DFT results

[HSE06] O interstitial (O_i) near the interface, o-Hf0.5Zr0.5O2(100) on a-SiO2, 1.0 Å into the amorphous SiO2 from interface 2, bonded to 1 O at charge +2, bonded to 1 Hf + 1 Si at charge -2 (remark: one site in one model; a metastable level; includes a wider rearrangement of the stack; the defect moves or rebonds away from this site; its depth differs with its charge; this method missed its lab check): defect charge transition energy (+2/+1) above the valence band edge of orthorhombic Hf0.5Zr0.5O2 = 2.50 eV, E_CBM(orthorhombic Hf0.5Zr0.5O2) − ε(+2/+1) = 3.06 eV, ε(+2/+1) − E_VBM, a-SiO2 = 2.98 eV, CTL (+2/+1) depth below the a-SiO2 CBM = 4.49 eV, defect charge transition energy (0/-1) above the valence band edge of orthorhombic Hf0.5Zr0.5O2 = 2.61 eV, E_CBM(orthorhombic Hf0.5Zr0.5O2) − ε(0/-1) = 2.95 eV
[HSE06] an O vacancy near the interface of orthorhombic Hf0.5Zr0.5O2(100) on amorphous Al2O3, 0.1 Å into the amorphous Al2O3 from interface 2, at a site bonded to 2 Al + 1 Hf + 1 Zr (remark: one site in one model; a metastable level; this method missed its lab check): defect charge transition energy (+1/0) above the valence band edge of orthorhombic Hf0.5Zr0.5O2 = 4.05 eV, E_CBM(orthorhombic Hf0.5Zr0.5O2) − ε(+1/0) = 1.51 eV, ε(+1/0) − E_VBM, a-Al2O3 = 3.58 eV, CTL (+1/0) depth below the a-Al2O3 CBM = 1.85 eV